{"formula": "CoV3", "sg": "Pm-3n", "case": "Ru_Co, 1 in 8", "xc": "HSE06", "electronic DOS in a window of about ±0.4 eV centered on the Fermi energy [states/eV per atom]": 0.468}
{"formula": "Sn3Pd6Sr3AsP2", "sg": "Fmm2", "xc": "optB88-vdW", "electronic DOS in a window of about ±0.4 eV centered on the Fermi energy [states/eV per atom]": 0.445}
{"formula": "CuTi3", "sg": "Pm-3n", "case": "C_i^{0}, 32-atom cell", "xc": "SOGGA", "electronic DOS in a window of about ±0.4 eV centered on the Fermi energy [states/eV per atom]": 1.144}
{"formula": "Al2Zn2Ca", "sg": "I4/mmm", "xc": "HSE06", "electronic DOS in a window of about ±0.4 eV centered on the Fermi energy [states/eV per atom]": 0.292, "Voigt–Reuss–Hill shear modulus [GPa]": 32.98, "E_VRH [GPa]": 84.16, "Poisson's ratio (Hill)": 0.276, "speed of sound (longitudinal, polycrystalline) [km s⁻¹]": 5.277, "isotropic aggregate V_S [km s⁻¹]": 2.936}
{"formula": "AuPd2La5", "sg": "I4/mcm", "case": "Pd_Au^{0}, 32-atom cell", "xc": "HSE12s", "electronic DOS in a window of about ±0.4 eV centered on the Fermi energy [states/eV per atom]": 0.935}
{"formula": "NiAs-type IrSn", "case": "Bi-for-Ir substitution, 5.56% Bi doping", "xc": "HSE06", "electronic DOS in a window of about ±0.4 eV centered on the Fermi energy [states/eV per atom]": 0.331}
{"formula": "ScZrPd4Ga2", "sg": "P-6m2", "case": "neutral Zr interstitial, 32-atom cell", "xc": "r²SCAN", "electronic DOS in a window of about ±0.4 eV centered on the Fermi energy [states/eV per atom]": 0.489}
{"formula": "PtPdNb2Ge2", "sg": "Pmc2_1", "xc": "r²SCAN", "electronic DOS in a window of about ±0.4 eV centered on the Fermi energy [states/eV per atom]": 0.548, "Voigt–Reuss–Hill shear modulus [GPa]": 65.64, "E_VRH [GPa]": 177.3, "energy relative to the composition-weighted average of NbPtGe and NbPdGe in their Pnma forms [meV atom⁻¹]": -5.230, "Poisson's ratio (Hill)": 0.350, "speed of sound (longitudinal, polycrystalline) [km s⁻¹]": 5.094}
{"formula": "GaNi5As", "sg": "P4/mmm", "xc": "HLE17", "electronic DOS in a window of about ±0.4 eV centered on the Fermi energy [states/eV per atom]": 0.343}
{"formula": "Sn2In3AgS8", "sg": "R3m", "case": "Bi_Sn (6-fold site), 1 in 4", "xc": "HSE06", "electronic DOS in a window of about ±0.4 eV centered on the Fermi energy [states/eV per atom]": 0.053}
{"formula": "Hf2TiCu4Si4", "sg": "C2/m", "xc": "GGA-PBEsol", "electronic DOS in a window of about ±0.4 eV centered on the Fermi energy [states/eV per atom]": 0.436}
{"formula": "NiPrON", "sg": "Pmmm", "xc": "vdW-DF2", "electronic DOS in a window of about ±0.4 eV centered on the Fermi energy [states/eV per atom]": 0.958, "spin polarisation of the electronic states near the Fermi level [%]": 56.96, "maximum atom-resolved spin moment [μB]": 1.635}